SCAN predicts that SiSn (space group R3m) (-1.5% biaxial strain in the (0001) plane) has an average DOS within approximately ±0.2 eV of the Fermi level of 0.130 states/eV per atom.
SCAN gives Co$_2$Fe$_5$NiPd$_2$ (space group Amm2, No. 38) an average DOS within approximately ±0.2 eV of the Fermi level of 0.649 states/eV per atom, a spin polarisation of the electronic states near the Fermi level of -60.98 % and a highest spin magnetic moment among all atomic sites of 3.143 Bohr magnetons.
optB88-vdW gives Ba$_2$O$_6$TaTi (space group P4/mmm, No. 123) an average DOS within approximately ±0.2 eV of the Fermi level of 0.227 states/eV per atom.
PBEsol gives IrPd$_2$Ti (space group Fm$\bar{3}$m, No. 225) an average DOS within approximately ±0.2 eV of the Fermi level of 0.914 states/eV per atom and an average electron speed at the Fermi level of 2.740 10⁵ m/s.
PBE predicts that InTe (space group Fm$\bar{3}$m, No. 225) has an average DOS within approximately ±0.2 eV of the Fermi level of 0.506 states/eV per atom, an average electron speed at the Fermi level of 9.177 10⁵ m/s, a direction-averaged Drude plasma frequency of 6.436 eV and a ρ × λ (directional average) of 12.23 10⁻¹⁶ Ω m².
r2SCAN+rVV10 predicts that Mo$_3$NbW$_2$ (space group Cmm2, No. 35) (biaxially strained by +1.5% in the (010) plane) has an average DOS within approximately ±0.2 eV of the Fermi level of 0.472 states/eV per atom.
vdW-DF-C09 predicts that IrO$_2$S$_2$Sr$_2$ (space group Imm2, No. 44) has an average DOS within approximately ±0.2 eV of the Fermi level of 0.437 states/eV per atom and a highest spin magnetic moment among all atomic sites of 0.000 Bohr magnetons.
r2SCAN gives TaSi3C4 (space group P3m1) an average DOS within approximately ±0.2 eV of the Fermi level of 0.288 states/eV per atom.
PBE gives Ga$_2$RuSc$_4$Zn (space group R$\bar{3}$m, No. 166) (uniaxial [0001] strain of -1.5%) an average DOS within approximately ±0.2 eV of the Fermi level of 0.477 states/eV per atom.
PBEsol predicts that AuSbTe$_2$ (space group R3m, No. 160) has an average DOS within approximately ±0.2 eV of the Fermi level of 0.614 states/eV per atom.
GFN1-xTB (tight binding) predicts that TaSi4C2Ge3 (space group R3m) has an average DOS within approximately ±0.2 eV of the Fermi level of 0.404 states/eV per atom.
r2SCAN gives CaCu5-type LaNi$_5$ (space group P6/mmm, No. 191) (biaxially strained by -1% in the (0001) plane) an average DOS within approximately ±0.2 eV of the Fermi level of 0.676 states/eV per atom, a spin polarisation of the electronic states near the Fermi level of -55.86 % and a highest spin magnetic moment among all atomic sites of 0.420 Bohr magnetons.